First-principles data

At the PET-MAD-S 1.6 (machine-learned potential) level, Nb3Hf2 (space group No. 69) (remark: without LO-TO splitting) shows a highest zone-center phonon of 176 cm-1.